| Compound | Symmetry | Theory | Result |
|---|---|---|---|
| Sr3Ga2O6 | I4/mmm | DFT-r2SCAN | bulk modulus 126 GPa |
| ordered Zr1.5Ti1.5W2Se8.5S1.5 | No. 143 | r2SCAN+rVV10 | volume 22.9 Å³ per atom |
| Zr2BS | No. 194 | DFT-r2SCAN | calculated band gap 0.00 eV |
| CuAlO(AsO4) | No. 11 | r2SCAN+U+rVV10 | largest atomic moment 0.73 μB; magnetisation 0.00 T; lead of parallel spins over the best other order -4 meV per magnetic atom |